DFT results

Rh$_{2}$AlGaGe (space group No. 8) by OFR2 (remark: doubtful: it includes the strain energy of another functional's geometry) -> ΔE$_{mix}$ vs. P$\bar{3}$m1 Rh$_{2}$Ga$_{2}$Ge and P$\bar{3}$m1 Rh$_{2}$Al$_{2}$Ge -4.471 meV per atom